Computed values

Compound  Symmetry  Method  Result
orthorhombic PdPt2Zn8  No. 71  r2SCAN meta-GGA  elastic stiffness C11 195 GPa; elastic stiffness C12 109 GPa; elastic stiffness C13 136 GPa; elastic stiffness C22 145 GPa; elastic stiffness C23 115 GPa; elastic stiffness C33 143 GPa
monoclinic Tl2CrHf2S6  No. 12  r2SCAN meta-GGA  magnetic moment per atom 0.00 μ_B/atom
triclinic Fe2Rh4Pt3  No. 2  r2SCAN meta-GGA  D(EF) 1.11 per eV per atom
tetragonal Zr4AuIn3  No. 123  r2SCAN meta-GGA  volume per atom 21.3 Å³ per atom